With PBEsol ΔSCF on r2SCAN geometries, we obtain for a Hf atom (bonded to 6 O at 1.95 to 2.74 Å and 1 F at 2.23 Å; bonded to the added F; 3.2 Å into the orthorhombic Hf0.5Zr0.5O2 from the electrode's outer plane that the polarization points away from) at F on O's site (1.9 Å into the orthorhombic Hf0.5Zr0.5O2 from the electrode's outer plane that the polarization points away from) in a stack of W(001)/orthorhombic Hf0.5Zr0.5O2/W(001) stack with 6.0 extra O atoms per nm² (remark: atoms' shifts narrowly missed their lab check; one small model of the interface; the stack has a lower, rebuilt form; the oxide's binding energies are probably too high) a difference of the Hf 4f binding energy from that of gaseous HfF4 (the solid's counted from the Fermi level, and the gas's from the vacuum level) of -8.58 eV.
With HSE06, we obtain for polar orthorhombic (Pca21) ZrO2 with Ti on 9.38% of the cation sites (stress-free, one quasi-random Zr29Ti3O64 cell, single domain, axis 1 the long one and 3 along the polarization as counted from fluorite) (remark: not checked against measurements) an elastic constant C11 of 266 GPa, an elastic constant C22 of 388 GPa, an elastic constant C33 of 386 GPa, an elastic constant C23 of 126 GPa, an elastic constant C13 of 71 GPa and an elastic constant C12 of 102 GPa.
Calculations on (dimethylamino)dimethyl(3,3,3-trifluoropropyl)silane adsorbed on a-Al2O3 slab with 7.2 surface OH per nm² (1.11 nm² cell) with transition-state theory on HSE06-D3(BJ)//r2SCAN+rVV10 (remark: not checked against measurements; one patch of a glass that a learned potential made; the slab has a lower form) yield a Arrhenius activation energy of molecular desorption (250 °C) of 1.19 eV, a log10 of the rate constant of molecular desorption in s⁻¹ (150 °C) of 6.8, a log10 of the rate constant of molecular desorption in s⁻¹ (250 °C) of 9.6, a log10 of the rate constant of molecular desorption in s⁻¹ (350 °C) of 11.4 and a log10 of the rate constant of molecular desorption in s⁻¹ (450 °C) of 12.7.
Calculations on rock-salt ScSe (space group Fm-3m) (r2SCAN structure) with LAK (remark: the lattice has imaginary phonons at 295 K in one or more functionals) yield a ballistic conductance per area (across the (001) plane) of 0.713 ×10¹⁵ S/m², a ballistic conductance per area (across the (110) plane) of 0.791 ×10¹⁵ S/m² and a ballistic conductance per area (across the (111) plane) of 0.828 ×10¹⁵ S/m².
Calculations on the band of the skeletal bend at N bonded to two C and Si (mixed with the motion of the slab's own bonds; one mode per cell) at the reacting site after the step Si-H* + Hf(NEtMe)4 → Si-NEtMe* + HfH(NEtMe)3 on H-saturated Si(100)-2×1 (two H per dimer, one on each Si) (1.2 nm² cell) with r2SCAN+rVV10 (remark: not checked against measurements; this method's intensities are noisy on Si and Ge, and weak ones by twofold or more; the product may have lower forms; less sure, as it couples to atoms that were held) yield an infrared intensity (per cell, field normal to the surface) of 0.5 km/mol.
With ωB97M-V//r2SCAN+rVV10, we obtain for the reaction O-H* + HfCl4 → O-HfCl3* + HCl at a full inhibitor layer of butylphosphonic acid (bound by BuPO3H2 + OH* → PC4H10O3* + H2O; 3.3 per nm²) on a-HfO2 slab with 6.7 surface OH per nm² (1.19 nm² cell) (remark: not checked against measurements; one patch of a glass that a learned potential made; the top may be a constrained point on the way into the layer) a transition-state energy (relative to the separated reactants) of -0.59 eV, an activation barrier (from the adsorbed state) of 0.98 eV and a shift of the transition-state energy by the inhibitor (inhibited less uninhibited surface, each at its best site) of 1.01 eV.
With r2SCAN, we obtain for Cu on Hf's site in amorphous Hf41Si11N48 (mean over sites) (remark: not checked against measurements; a learned potential made the glass; some hops differ from the host atom's; sites were chosen for an easy hop of the host's atom) a binding energy to a neighbouring Hf vacancy (positive if they attract) of -0.60 eV and an activation energy of the vacancy hop relative to Hf's own (barrier difference less binding) of -0.53 eV.
Calculations on the reaction Mo(NtBu)2(NMe2)2 → Mo(NtBu)2(NMe2)* + NMe2* (Mo(NtBu)2(NMe2)2 = bis(tert-butylimido)bis(dimethylamido)molybdenum) at a full inhibitor layer of trimethoxy(propyl)silane (bound by Si(nPr)(OMe)3 → SiC5H13O2* + CH2O* + ½ H2; 2.0 per nm²) on bare W(110) (1.48 nm² cell) with r2SCAN+rVV10 (remark: the inhibitors move aside, over an unknown barrier) yield a reacting Mo-N distance at the transition state of 3.01 Å and a reacting N-W distance at the transition state of 2.98 Å.
Calculations on vacancy-compensated Ca-doped Pca2₁ ZrO2, Ca on 3.12% of cation sites and vacancies on 1.56% of O sites (stress-free, one quasi-random Zr31CaO63 cell) with HSE06 (remark: not checked against measurements) yield a calculated band gap (counting any defect levels) of 5.09 eV.
With transition-state theory on optB88-vdW//r2SCAN+rVV10, we obtain for the reaction C5H9O* → C4H9* + CO* at a full inhibitor layer of pivalic acid (bound by tBuCOOH → C5H9O* + O* + ½ H2; 2.6 per nm²) on clean Mo(110) (1.54 nm² cell) (remark: r2SCAN+rVV10 missed its lab check on layers' densities and losses; the products may lie far above their lowest places) a log10 of the reverse rate constant in s⁻¹ (250 °C) of 12.8.
With scalar-relativistic MP2, we obtain for an isolated pair of neutral He and Zn atoms (lowest electronic state found, relative to the separate atoms) (remark: not checked against measurements) an interaction energy (0.05 Å apart) of 11769.2 eV, an interaction energy (0.07 Å apart) of 7389.8 eV, an interaction energy (0.1 Å apart) of 4340.8 eV, an interaction energy (0.125 Å apart) of 3039.9 eV, an interaction energy (0.15 Å apart) of 2227.6 eV and an interaction energy (0.2 Å apart) of 1288.1 eV.
Calculations on C11b WSi2 with optB88-vdW//rev-vdW-DF2 yield a harmonic enthalpy of formation at 298 K of -0.181 eV/atom.
With r2SCAN, we obtain for an O atom (bonded to 3 Ga; 3.35 Å from the defect) at interstitial H (charge -1; as H on metal; nearest metals In at 1.8 Å, Zn at 2.0 Å, Ga at 2.9 Å, Ga at 3.0 Å and Ga at 3.2 Å) in a-InGaZnO4 (remark: such values missed their lab check; a learned potential made the glass; usually not the lowest form at this charge; includes a lasting rearrangement of the glass) a quadrupole coupling C_Q of ¹⁷O of 3.96 MHz and a field-gradient asymmetry η of 0.50.
Calculations on an oxygen-site vacancy complexed with nitrogen on the oxygen site (V_O–N_O) in ZnO (charge +2, spin 1/2, about Cs symmetry, nucleus: O with 4 Zn at 1.89 to 2.00 Å, 3.2 Å from the atom with the most spin, mean of 2 alike) with PBEsol on HSE06 geometries yield an isotropic ¹⁷O hyperfine coupling a of -0.52 MHz, an axial ¹⁷O hyperfine coupling b (A∥ = a + 2b) of -2.26 MHz, a quadrupole coupling eQVzz/h of ¹⁷O of -1.15 MHz and a net spin on the atom (in its Voronoi cell) of 0.012 electrons.
Calculations on a single oxygen atom adsorbed on a suspended SnO monolayer with HSE06 (remark: such values missed their lab check) yield a transition level above valence band (+2/0) of 0.62 eV, a transition level below conduction band (+2/0) of 3.37 eV, a transition level relative to the vacuum level (+2/0) of -5.48 eV, a transition level above valence band (0/-2) of 2.60 eV, a transition level below conduction band (0/-2) of 1.40 eV and a transition level relative to the vacuum level (0/-2) of -3.50 eV.
With PBE0-D3(BJ), we obtain for gaseous Zr(iPr)(NMe2)3 a Zr-C distance (centre to ligand) of 2.273 Å, a Zr-N distance (centre to ligand) of 2.037 Å, an intrinsic atomic orbital charge on the central Zr of 1.35 e and a Bader charge on the central Zr of 2.31 e.